r2SCAN+rVV10 gives a freestanding (001)-oriented film of θ-phase Al2O3 (C2/m, 3 cation layers thick) (indices based on a 11.8 × 2.9 × 5.6 Å unit cell, bare surfaces) (remark: not checked against measurements) a mean d(M–O_2c) on the higher-E_vac face of 1.71 Å, a mean net atomic charge from Bader analysis for oxygen bonded to 2 cations at the surface with the higher vacuum energy level of -1.61 e, a mean d(M–O_3c) on the higher-E_vac face of 1.80 Å and a mean net atomic charge from Bader analysis for oxygen bonded to 3 cations at the surface with the higher vacuum energy level of -1.68 e.
r2SCAN+rVV10 predicts that the reaction Si-N + NH3 → Si-NH2 + H-N of one molecule with one Si-N bond in Si4O5N2 in the amorphous state (at one 1.76 Å bond picked as typical, with the attacked Si bonded to 3 O and 1 N, and the leaving N to 3 Si at angles of 111° and 119° to the bond, in the product) (remark: a learned potential made the glass) has a net Bader charge of the silicon atom under attack of 3.21 e, a Bader charge of the leaving nitrogen of -1.96 e, a Bader charge on the N atom of the molecule of -1.60 e and a net atomic charge of the transferred H from Bader analysis of 0.44 e.
HSE06 gives an O vacancy in amorphous Ga-Zn oxide (Ga:Zn = 5:1) (174-atom sample no. 4) (remark: a learned potential made the glass; not checked against measurements) an activation energy for long-range migration out of the deepest trap site, charge +2 of 1.41 eV.
HSE06 gives a germanium–nitrogen defect pair (Ge_Si–N_O) in α-quartz SiO2 (charge 0, spin 1/2, about C1 symmetry, nucleus: O with 2 Si at 1.61 Å, 3.13 Å from the atom with the most spin) an oxygen-17 hyperfine interaction tensor eigenvalue closest to zero of -0.45 MHz, a ¹⁷O HFC principal value A_ii (second largest in magnitude) of -0.47 MHz, an oxygen-17 hyperfine interaction tensor eigenvalue farthest from zero of -2.60 MHz and a core-polarization contribution to the ¹⁷O isotropic hyperfine coupling constant of 0.34 MHz.
r2SCAN+rVV10 gives monolayer MoS2 on a polar monolayer of CuInP2S6 (2×2 on 1×1 cells, the polar layer strained to fit, the polar layer's dipole towards MoS2, which lies on its side with the Cu) (remark: not checked against measurements) a valence band offset (MoS2 VBM minus polar-layer VBM) of 0.135 eV, an E_VBM(MoS2) − E_vac(below the polar layer) of -6.569 eV, a conduction band offset of MoS2 relative to the polar layer of 0.162 eV and a MoS2 conduction band edge position versus the vacuum level outside the polar layer's bottom surface of -4.836 eV.
RPBE-D3//r2SCAN+rVV10 predicts that SiMe2(NMe2)2 adsorbed on bare bixbyite In2O3(111) (molecularly adsorbed at 0.56 per nm²) (remark: not checked against measurements) has an E_ads (negative for stable adsorption) of -1.35 eV.
HSE06 (relaxed in HSE06) predicts that interstitial O2 in amorphous In-Ga-O (In:Ga = 2:1) (cavity-adjacent position occupied in the 0 charge state by spin-triplet O2, both O atoms uncoordinated by metal, ε_F at the CBM, chemical potential taken from O2 gas) (remark: a learned potential made the glass; not checked against measurements, and a related check on crystals missed; without dispersion; one site in one model) has an energy required to form the defect in charge state 0 of 1.00 eV, an energy required to form the defect in charge state -1 of 0.55 eV and an energy required to form the defect in charge state -2 of 0.84 eV.
r2SCAN+rVV10 predicts that the reaction SiH4(g) + H* → SiH3* + H2(g) (exchange with a surface group; the molecule's Si atom gives one of its own H atoms to the leaving group, and takes the surface's) at a surface Ge atom on H-covered Ge(111) (1.25 nm² cell) has a d(Si–Ge) at the TS (bond formed) of 3.94 Å, a d(Si–H) at the TS (bond formed) of 2.68 Å, a TS distance between the two H atoms that become bonded of 1.14 Å, a transition-state interatomic distance of the Si–H bond broken in the reaction, smaller of two values of 1.52 Å, a TS bond length of the longer of the two Si–H bonds that are cleaved of 1.65 Å and a d(Ge–H) at the TS (bond cleaved) of 1.55 Å.
rev-vdW-DF2 on r2SCAN+rVV10 geometries gives one Y atom on free-standing monolayer h-BN with a single B vacancy whose 3 rim atoms are replaced by O (remark: the same calculation in r2SCAN+rVV10 missed its lab check) a binding energy at the global-minimum site with respect to the free atom, positive if bound of 1.28 eV, an E_TS (through-sheet penetration, free atom = 0) of 0.86 eV, an energy at the most stable site relative to an adatom on the pristine sheet of -0.71 eV and an energy of the penetration transition state referenced to the adatom on the pristine sheet of 1.43 eV.
r2SCAN+rVV10 predicts that Gd-substituted polar orthorhombic HfO2 with Gd on 12.5% of cation sites and 3.12% of the O sites vacant to compensate it (fully relaxed at zero stress, one Hf28Gd4O62 special quasirandom structure, uniform switching path that exchanges the polar and spacer layers) (remark: this method missed its lab check; real films switch at far lower fields) has a forward-switching intrinsic E_c, from the steepest gradient of the energy–polarization path of 9.8 MV/cm and an intrinsic coercive field for backward switching, from the steepest slope of the energy path of 2.6 MV/cm.
r2SCAN gives an O atom (bonded to 1 In and 2 Ga; to 2 Ga and 1 Zn without the defect; 2.91 Å from the defect) at an O vacancy holding one H (charge +1; as H on metal; the missing O was bonded to 2 Ga and 1 Zn; nearest metals Ga at 2.0 Å, Ga at 2.0 Å, Zn at 2.9 Å, Ga at 3.2 Å and Ga at 3.3 Å) in amorphous phase of In-Ga-Zn-O with 1:3:2 cation stoichiometry (remark: not checked against measurements; a learned potential made the glass; without the cell's charged background, about 0.2 eV higher per unit of positive charge; with the core hole its sign may differ) a ΔE_B(O 1s, initial state) with respect to the pristine-film O average of 0.02 eV and a change in the atom's initial-state O 1s binding energy on introducing the defect of 0.18 eV.
HSE06 on r2SCAN+rVV10 geometries gives In substituting for Hf at the 180° domain wall on (010) in ferroelectric orthorhombic (Pca2_1) Hf0.5Zr0.5O2 (Pbca-like wall with tetragonal mode reversed and polar layers in registry, layered cation order along c, q = -1, defect at (0, 0, 0) in the nonpolar parent cell, one defect per 53 Å² of wall) (remark: not checked against measurements; uncorrected for its images' field, which can attract the wall) a domain-wall binding energy of the defect (positive = bound) of 0.032 eV and an absolute energy difference between the two domains of 0.001 eV.
LDA gives wurtzite GaN with Lu on 16.7% of the cation sites ((0001) film at 0% biaxial strain, one quasi-random Ga40Lu8N48 cell, uniform polarization reversal through the layered hexagonal structure) (remark: the same calculation in r2SCAN+rVV10 missed its lab check; real films switch at far lower fields) a forward-switching intrinsic E_c, from the steepest gradient of the energy–polarization path of 36.8 MV/cm and an intrinsic coercive field for backward switching, from the steepest slope of the energy path of 37.1 MV/cm.
harmonic transition-state theory on RPBE//rev-vdW-DF2 predicts that *Al(CH3CH(CH2)CH3)2(Me-amd) → *Al(CH3CH(CH2)CH3)2 + *Me-amd over RhAl(110) (Al/Rh-terminated) (Me-amd: N,N'-dimethylacetamidinate) (remark: the reactant is unbound in this method, so this means little) has a 200 °C forward rate constant, log10(k/s⁻¹) of 13.0, a 300 °C forward rate constant, log10(k/s⁻¹) of 13.1 and a 400 °C forward rate constant, log10(k/s⁻¹) of 13.1.
scalar-relativistic r2SCAN gives a free pair of neutral nickel and barium atoms (lowest-lying state found, classical elastic scattering, repulsive part of the interaction, Ni initially at rest, vs. Ba lab kinetic energy) (remark: not checked against measurements) a nuclear stopping cross-section S_n(E) at E = 334 eV of 583 eV Å², a nuclear stopping cross-section S_n(E) at E = 1002 eV of 1150 eV Å², a nuclear stopping cross-section S_n(E) at E = 3340 eV of 2190 eV Å² and a nuclear stopping cross-section S_n(E) at E = 10019 eV of 3490 eV Å².
transition-state theory on rev-vdW-DF2//r2SCAN+rVV10 gives the reaction O-H* + AlMe3 → O-AlMe2* + CH4 (first ligand exchange) on amorphous Ta2O5 with 4.7 OH/nm² (slab model with a 1.27 nm² lateral cell) (remark: r2SCAN+rVV10 missed its lab check on barriers; one patch of a glass that a learned potential made) a log10(k/s⁻¹) from the adsorbed state at 100 °C of 11.1, a log10(k/s⁻¹) from the adsorbed state at 200 °C of 11.3, a log10(k/s⁻¹) from the adsorbed state at 300 °C of 11.5 and a log10(k/s⁻¹) from the adsorbed state at 400 °C of 11.6.
HSE06 + Boltzmann transport with a constant relaxation time gives HfCo2Si2 [I4/mmm] (at the r2SCAN equilibrium geometry) (remark: the same calculation in r2SCAN missed its lab check on Hall coefficients for a constant mean free path; a component's sign depends on the scattering that is assumed) a low-field Hall coefficient R_0 for H ∥ a at T = 295 K of 1.37 ×10⁻¹⁰ m³/C, an ordinary part of the weak-field Hall coefficient at 295 K for H//c (R_H < 0 if electron-like) of 0.561 ×10⁻¹⁰ m³/C and an ordinary Hall coefficient R_0 in the weak-field limit at 295 K, averaged over directions (negative for electron-like carriers) of 1.10 ×10⁻¹⁰ m³/C.
TASK predicts that a near-interface H interstitial at coherently strained Al0.25Ga0.75N on GaN(0001) (0.1 Å into the Al0.25Ga0.75N from interface 2, the N face, (000-1), of GaN against Al0.25Ga0.75N, bonded to 1 Ga + 1 N at charge +1, bonded to 1 Al + 2 Ga at charge -1) (remark: one site in one model; its depth differs with its charge; the same calculation in HSE06 missed its lab check) has a U_eff (q = 0) of -1.95 eV.
LAK on r2SCAN geometries gives a Zn atom (bonded to 4 O; 3.99 Å from the defect) at interstitial H (charge -1; as H on metal; nearest metals Zn at 1.6 Å, Zn at 1.8 Å, In at 2.9 Å, Zn at 3.0 Å and In at 3.3 Å) in amorphous phase of In-Ga-Zn-O with 1:1:4 cation stoichiometry (remark: such values missed their lab check; a learned potential made the glass; usually not the lowest form at this charge) a nuclear quadrupole coupling constant C_Q of ⁶⁷Zn of 23.0 MHz.
scalar-relativistic LDA predicts that an isolated pair of neutral As and Ir atoms (lowest electronic state found, head-on collision, by centre-of-mass energy) (remark: not checked against measurements; lacks spin-orbit coupling, which matters here) has a r_min(E = 1 eV) of 1.648 Å, a r_min(E = 3 eV) of 1.608 Å, a r_min(E = 10 eV) of 1.510 Å, a r_min(E = 30 eV) of 1.356 Å, a r_min(E = 100 eV) of 1.135 Å and a r_min(E = 300 eV) of 0.908 Å.
scalar-relativistic LDA gives a free pair of neutral hydrogen and tellurium atoms (lowest-energy electronic solution found, classical scattering integral over the repulsive part of the pair potential, energy as E_CM) (remark: not checked against measurements) an elastic momentum-transfer cross section Q_m at 100 eV of 1.20 Å², an elastic momentum-transfer cross section Q_m at 300 eV of 0.558 Å², an elastic momentum-transfer cross section Q_m at 1000 eV of 0.207 Å² and an elastic momentum-transfer cross section Q_m at 3000 eV of 0.0667 Å².
rev-vdW-DF2 predicts that the decomposition of adsorbed MoOI2 to adsorbed MoI2 and adsorbed O on the silicon-terminated (10-11) face of hexagonal MoSi2 (remark: this method puts whole depositions too far uphill) has a reaction energy for separately adsorbed reactants and products of 0.31 eV.
ωB97X-D3(BJ) gives gaseous CHFI2⁻ (doublet, anion of: fluorodiiodomethane) a zero point energy (ZPE) of 0.462 eV, a harmonic wavenumber of the lowest-frequency vibration of 38 cm^-1 and a highest harmonic vibrational frequency of 3136 cm^-1.
B3LYP-D4/C-PCM gives the first intermediate of Si-N bond cleavage by H3PO4 in the silicon nitride cluster model SiF3-NH2 in water (3 further explicit waters, etchant at 1 mol/L, associative path; at this point: adduct) a Si(central)–N(leaving) bond length of 1.719 Å, a silicon–oxygen distance in the new bond of 1.702 Å and a ∠(new ligand–central atom–leaving group) of 121 °.